1. CHfNbS (space group P-6m2): r²SCAN+SOC formation energy -1.3 eV/atom
2. AgLa2Y (space group I-4m2): r²SCAN+SOC formation energy 0.1 eV/atom
3. magnesium mercury zinc sulfide MgHgZnS3 (space group Pmm2): DFT-r2SCAN formation energy -0.9 eV/atom
4. BiCs2Mg2Sb (space group P4mm): PET-OMat-S (machine-learned potential) formation energy -0.5 eV/atom
5. C2SiTi2W (space group P3m1): r²SCAN+SOC formation energy -0.6 eV/atom
6. Zr2V3Al intermetallic (space group R-3m): LDA+SOC (remark: doubtful: it includes the strain energy of another functional's geometry) formation energy -0.1 eV/atom
7. potassium lithium titanium selenide K2Li2TiSe4 (space group C2/m): r²SCAN+D3(BJ)-ATM formation energy -1.4 eV/atom
8. Ag2Ca2F2SeTe (space group P4mm): DFT-PBEsol formation energy -1.9 eV/atom
9. MgSSeZn (space group P-4m2): DFT-r2SCAN formation energy -1.2 eV/atom
10. lanthanum copper phosphide LaCu2P2 (space group I4/mmm): MS-B86bl formation energy -0.7 eV/atom
11. Zn4S3Se (space group Pmn21): PET-OMat-S (machine-learned potential) formation energy -0.8 eV/atom
12. InS3Sb (space group R3c): DFT-HSE06 formation energy -0.4 eV/atom